First-principles data

Cmcm ScSi(010) on Fm-3m Cs2PtCl6(111) by r2SCAN+rVV10 with HSE06 band edges (remark: this method failed a lab check: a barrier's change between two metals on one substrate) -> Schottky barrier height for electrons 1.71 eV, Schottky barrier height for holes 1.44 eV
cubic BaMoO3(110)/orthorhombic ZrO2(110) by r2SCAN+rVV10 with HSE06 band edges (remark: this method failed a lab check: a barrier's change between two metals on one substrate) -> Schottky barrier height for electrons 1.81 eV, Schottky barrier height for holes 3.69 eV
TiNi/N-terminated diamond(001) by r2SCAN with HSE06 band edges (remark: this method failed its lab check) -> Schottky barrier height for electrons 3.63 eV, Schottky barrier height for holes 1.66 eV
Ca2In/AlGaN2(10-10) by r2SCAN with HSE06 band edges (remark: this method failed its lab check) -> Schottky barrier height for electrons 2.37 eV, Schottky barrier height for holes 1.81 eV